Computed values

Hg2Zn2SeTe3 (P3m1, no. 156), (11-20) face, 6.6 Å thick | HSEsol | VBM depth below vacuum: 5.91 eV
TaAu2Cu (P4mm, no. 99), (110) face, 6.1 Å thick | r2SCAN meta-GGA | specific surface energy: 1.65 J/m²
CsIrS2 (P63/mmc, no. 194) | r²SCAN+D3(BJ) | calculated max. energy gap near EF: 1.526 eV | calculated gap between the highest occupied and lowest unoccupied levels: 1.526 eV
MgSn2HgTe4 (P2/m), neutral Li interstitial, 32-atom cell | HSEsol | density of electronic states g(E) within roughly 0.4 eV on either side of the Fermi level: 0.219 states/eV per atom
CsHg2InTe4 (I222, no. 23), neutral V(Cs), relative to the pure elements, supercell of 32 atoms | r²SCAN+D3(BJ)-ATM (remark: doubtful: it includes the strain energy of another functional's geometry) | energy of formation: 4.32 eV
Ru2Si (Pnma, no. 62), Li(Si), substituted fraction x = 1/8 | DFT (PBEsol) | substitutional energy: 2.74 eV
Y5NiTe4 (I4/m, no. 87) | HSE06 hybrid DFT | density of electronic states g(E) within roughly 0.4 eV on either side of the Fermi level: 0.552 states/eV per atom
GaAlBAs3 (Imm2, no. 44) | HSE06 hybrid DFT (remark: doubtful: it includes the strain energy of another functional's geometry) | heat of formation: -0.21 eV atom⁻¹
Na3Ca2TaO6 (Fddd), neutral Ca vacancy, 24-atom cell | BLYP | calculated max. energy gap near EF: 3.987 eV | calculated gap between the highest occupied and lowest unoccupied levels: 0.183 eV
Sc2In2Ga3N7 (Cm) | PET-MAD-S 1.6+D3(BJ) (machine-learned potential) | cell volume per atom: 10.8 A^3/atom
InVSe2 (P-6m2), Cd substituting for In, 1 in 9 | SCAN+rVV10 | density of electronic states g(E) within roughly 0.4 eV on either side of the Fermi level: 0.549 states/eV per atom
KH3Cu2P2O8F2 (C2/m, no. 12), neutral V(H) (1-fold site), calculated in a cell of 36 atoms | r2SCAN meta-GGA | average nearest-neighbor outward relaxation at the defect site: 0.004 Å | maximum host-atom displacement: 0.423 Å
In2Ga2AlSb5 (I-4m2, no. 119), (100) face, 8.9 Å thick | DFT (PBEsol) | specific surface energy: 0.50 J/m²
NbMoCoAl9 (P312, no. 149), neutral V(Al) (site 3 of 4), calculated in a cell of 36 atoms | HSE06 hybrid DFT | density of electronic states g(E) within roughly 0.4 eV on either side of the Fermi level: 0.305 states/eV per atom | spin polarization near the Fermi level: 13.50 % | total spin moment per cell: 6.308 Bohr magnetons | largest on-site spin moment: 1.930 Bohr magnetons
Ba2V2O7 (C2/m, no. 12) | r²SCAN+rVV10 (remark: doubtful) | electron band mass: 2.42 m_e
Sc3Pd2Zn (P4/mmm, no. 123), (110) face, 7.0 Å thick | HSEsol (remark: doubtful) | density of electronic states g(E) within roughly 0.2 eV on either side of the Fermi level: 0.515 states/eV per atom
RbTlI2 (R3m, no. 160) | DFT (PBEsol) | C13: 11.85 GPa | C33: 23.61 GPa | C44: 10.13 GPa | Poisson's ratio (Voigt–Reuss–Hill average): 0.328 | vL (polycrystal): 2.053 km s⁻¹ | transverse sound velocity vt of the polycrystalline aggregate: 1.038 km s⁻¹
Ba2Sr2Ca3 (R-3m), neutral Ca-on-Ba antisite, 28-atom cell, from the pure elements | DFT (PBEsol) | energy of formation: 0.03 eV
RbLi2AsCl6 (R-3) | AM05 (remark: doubtful: it includes the strain energy of another functional's geometry) | heat of formation: -1.37 eV atom⁻¹
CdHg4Se4Te (I-4m2), (100) surface, 8.8 Å film | r2SCAN meta-GGA | VBM depth below vacuum: 5.41 eV
PbGe3Se3Te (Cm) | r2SCAN meta-GGA | cell volume per atom: 26.2 A^3/atom
PtAu3 (Pmmm, no. 47) | r2SCAN meta-GGA | a-axis length: 2.905 Å | b-axis lattice constant: 3.979 Å | c: 5.848 Å | volumetric mass density: 19.30 g/cm³ | average nearest-neighbor distance: 2.857 Å | shortest interatomic distance d_min: 2.849 Å
Ba2Pt6BGe (R-3m, no. 166), S(B), substituted fraction x = 1/4 | HSE06 hybrid DFT | density of electronic states g(E) within roughly 0.4 eV on either side of the Fermi level: 0.272 states/eV per atom
LaRhPdIn2 (P4/nmm, no. 129) | PET-OMAD-S (machine-learned potential) (remark: without LO-TO splitting) | highest Γ-point phonon frequency: 209 1/cm
UScS3 (Cmcm), As substituting for S (site 1 of 2), 8.33% As | HSE06 hybrid DFT | total spin moment per cell: 10.55 Bohr magnetons | largest on-site spin moment: 2.361 Bohr magnetons
Ru2Co3Ni (P3m1, no. 156), (11-20) face, 7.8 Å thick | r2SCAN meta-GGA | density of electronic states g(E) within roughly 0.2 eV on either side of the Fermi level: 0.951 states/eV per atom | spin polarization near the Fermi level: -38.51 % | largest on-site spin moment: 2.069 Bohr magnetons
NbMoPt14 (P4/mmm) | r2SCAN meta-GGA | a-axis length: 5.561 Å | c: 7.954 Å
Ta4Pt5Zn (P4/mmm), (101) surface, 8.3 Å film | DFT (PBEsol) | work function Φ: 4.59 eV
GaAl3As3Bi (R3m) | DFT (PBEsol) | Hill-averaged shear modulus GH: 34.09 GPa | Young's modulus E in the Hill approximation: 86.45 GPa | C11: 113.8 GPa | C12: 39.46 GPa | C13: 33.38 GPa | C33: 119.4 GPa
LaIn2Sn (P4/mmm, no. 123), Sr(La), substituted fraction x = 1/8 | DFT (PBEsol) | substitutional energy: 0.81 eV
BaPt2P2 (I4/mmm, no. 139), neutral P(i), calculated in a cell of 25 atoms | HSE06 hybrid DFT | density of electronic states g(E) within roughly 0.4 eV on either side of the Fermi level: 0.257 states/eV per atom
Nb3CrC4 (Pm-3m, no. 221) | BEEF-vdW | calculated E_gap: 0.00 eV